The reaction O-WF5* + MeNH2 → O-WF4(NHMe)* + HF (co-reactant's ligand exchange; following O-H* + WF6 → O-WF5* + HF; the grafted W is bonded to one O of the surface) on α-cristobalite SiO2(101) with a single-silanol density of 4.9 nm⁻² (A_cell = 1.63 nm²) was studied in r²SCAN+rVV10, where its ΔE_ZPE for the forward barrier from the adsorbed state equals -0.08 eV, its zero-point vibrational energy (ZPVE) correction to the transition state energy with respect to the isolated reactants equals 0.07 eV, its change in zero-point energy upon adsorption, before any reaction equals 0.15 eV and its ΔZPVE from isolated reactants to isolated products equals -0.06 eV.